[r2SCAN] monoclinic RbGaBr3 [No. 12]: directional harmonic mean hole mass ⟨1/mh*⟩⁻¹ = 1.981 m0, highest Γ-point phonon frequency of the simulation cell = 310.9 cm-1
[PBEsol] rhombohedral LiRhSe2 [No. 166]: directional harmonic mean hole mass ⟨1/mh*⟩⁻¹ = 1.794 m0
[AM05] monoclinic KRbCdZn2Se4 [No. 8] (remark: doubtful): directional harmonic mean hole mass ⟨1/mh*⟩⁻¹ = 0.739 m0
[r2SCAN+D3(BJ)-ATM] rhombohedral barium hafnium sulfide [No. 167] (remark: doubtful): directional harmonic mean hole mass ⟨1/mh*⟩⁻¹ = 0.359 m0
[HSE06+D3(BJ)] monoclinic GaBiIn2S6 [No. 8]: directional harmonic mean hole mass ⟨1/mh*⟩⁻¹ = 0.757 m0, highest Γ-point phonon frequency of the simulation cell = 365.6 cm-1
[PBEsol] Mg2SnGeAs2P2 [C2]: directional harmonic mean hole mass ⟨1/mh*⟩⁻¹ = 0.223 m0, Hill-averaged shear modulus GH = 25.41 GPa, E_Hill = 66.59 GPa, highest Γ-point phonon frequency of the simulation cell = 356.1 cm-1, energy relative to the composition-weighted average of Mg2SnGeP4 and Mg2SnGeAs4 in their I-4 forms = 3.273 meV atom⁻¹, Poisson's ratio (Hill) = 0.310
[vdW-DF-C09] Mg4STe2Se [Pm] (remark: doubtful): directional harmonic mean hole mass ⟨1/mh*⟩⁻¹ = 0.451 m0
[LDA] monoclinic Zn4S2SeTe [No. 8]: directional harmonic mean hole mass ⟨1/mh*⟩⁻¹ = 0.302 m0, Hill-averaged shear modulus GH = 31.15 GPa, E_Hill = 81.60 GPa, Poisson's ratio (Hill) = 0.310, vL (polycrystal) = 4.690 km/s
[r2SCAN] monoclinic VPb2Cl6 [No. 12]: directional harmonic mean hole mass ⟨1/mh*⟩⁻¹ = 2.320 m0, highest spin moment of any atom = 2.639 μB
[PBEsol] monoclinic Y4N2Br3Cl3 [No. 8]: directional harmonic mean hole mass ⟨1/mh*⟩⁻¹ = 2.597 m0, Hill-averaged shear modulus GH = 14.55 GPa, E_Hill = 35.42 GPa, highest Γ-point phonon frequency of the simulation cell = 596.3 cm-1, energy relative to the composition-weighted average of Y2NCl3 and Y2NBr3 in their C2/m forms = 0.410 meV atom⁻¹, Poisson's ratio (Hill) = 0.217
[optB88-vdW] SnSiSSe3 [P3m1]: directional harmonic mean hole mass ⟨1/mh*⟩⁻¹ = 0.597 m0
[rVV10] rhombohedral Ga2SnI6 [No. 146]: directional harmonic mean hole mass ⟨1/mh*⟩⁻¹ = 1.678 m0, Hill-averaged shear modulus GH = 6.62 GPa, E_Hill = 17.13 GPa, elastic stiffness c11 = 27.16 GPa, elastic stiffness c12 = 9.38 GPa, elastic stiffness c13 = 7.77 GPa
[PBEsol] Mg2Si2PAs3 [C2]: directional harmonic mean hole mass ⟨1/mh*⟩⁻¹ = 0.252 m0, Hill-averaged shear modulus GH = 28.11 GPa, E_Hill = 73.75 GPa, Poisson's ratio (Hill) = 0.312, vL (polycrystal) = 5.572 km/s, S-wave velocity of the polycrystalline material = 2.914 km/s
[r2SCAN+SOC] cubic LiCu3TiSe4 [No. 215]: directional harmonic mean hole mass ⟨1/mh*⟩⁻¹ = 0.625 m0
[r2SCAN] trigonal GaAl5Sb3As3 [No. 156] (remark: doubtful: the gap is so narrow that the bands may be inverted): directional harmonic mean hole mass ⟨1/mh*⟩⁻¹ = 0.203 m0
[r2SCAN+rVV10] Cd3HgBe2Te6 [P3m1]: directional harmonic mean hole mass ⟨1/mh*⟩⁻¹ = 0.238 m0
[N12] rhombohedral SrCaBi2O6 [No. 146]: directional harmonic mean hole mass ⟨1/mh*⟩⁻¹ = 2.671 m0, Hill-averaged shear modulus GH = 43.51 GPa, E_Hill = 112.1 GPa, elastic stiffness c11 = 168.3 GPa, elastic stiffness c12 = 84.73 GPa, elastic stiffness c13 = 54.25 GPa
[rVV10] trigonal YGeTe3 [No. 162]: directional harmonic mean hole mass ⟨1/mh*⟩⁻¹ = 0.437 m0
[r2SCAN] orthorhombic InGa2Al2Sb5 [No. 44]: directional harmonic mean hole mass ⟨1/mh*⟩⁻¹ = 0.126 m0, Hill-averaged shear modulus GH = 30.68 GPa, E_Hill = 76.87 GPa, Poisson's ratio (Hill) = 0.253, Vickers hardness predicted by an empirical model = 4.633 GPa
[GAM] orthorhombic CsKRb2Br4F4 [No. 38]: directional harmonic mean hole mass ⟨1/mh*⟩⁻¹ = 2.398 m0
[r2SCAN] trigonal CsNaPH [No. 156]: directional harmonic mean hole mass ⟨1/mh*⟩⁻¹ = 1.541 m0
[BEEF-vdW] monoclinic NiAl2S4 [No. 12]: directional harmonic mean hole mass ⟨1/mh*⟩⁻¹ = 1.134 m0, highest spin moment of any atom = 1.251 μB
[MS0] FrSr2F5 [I4/mmm] (remark: doubtful): directional harmonic mean hole mass ⟨1/mh*⟩⁻¹ = 3.712 m0
[r2SCAN+D3(BJ)-ATM] Be2Zn2TeSe3 [Pm]: directional harmonic mean hole mass ⟨1/mh*⟩⁻¹ = 0.357 m0
[LDA] monoclinic Na2YBiTe3Se [No. 6]: directional harmonic mean hole mass ⟨1/mh*⟩⁻¹ = 0.565 m0
[r2SCAN] rhombohedral Ba2AgO2I [No. 166] (remark: doubtful): directional harmonic mean hole mass ⟨1/mh*⟩⁻¹ = 2.797 m0
[PBEsol] hexagonal NaBeN [No. 194] (remark: doubtful): directional harmonic mean hole mass ⟨1/mh*⟩⁻¹ = 0.588 m0
[PBEsol] cubic Mg6NPSb2 [No. 225]: directional harmonic mean hole mass ⟨1/mh*⟩⁻¹ = 0.160 m0, Hill-averaged shear modulus GH = 42.75 GPa, E_Hill = 105.8 GPa, elastic stiffness c11 = 136.5 GPa, elastic stiffness c12 = 32.37 GPa
[PBEsol] Na2SrPbI6 [R3]: directional harmonic mean hole mass ⟨1/mh*⟩⁻¹ = 1.606 m0, Hill-averaged shear modulus GH = 5.02 GPa, E_Hill = 13.62 GPa, elastic stiffness c11 = 21.12 GPa, elastic stiffness c12 = 12.31 GPa
[optB88-vdW] tetragonal RbNa2CuO2 [No. 139] (remark: doubtful): directional harmonic mean hole mass ⟨1/mh*⟩⁻¹ = 2.613 m0
[r2SCAN] YNbO4 [F-43m] (remark: doubtful): directional harmonic mean hole mass ⟨1/mh*⟩⁻¹ = 2.352 m0
[PBEsol] monoclinic K2InCl5 [No. 5]: directional harmonic mean hole mass ⟨1/mh*⟩⁻¹ = 4.082 m0, Hill-averaged shear modulus GH = 3.14 GPa, E_Hill = 8.41 GPa, Poisson's ratio (Hill) = 0.340, vL (polycrystal) = 2.399 km/s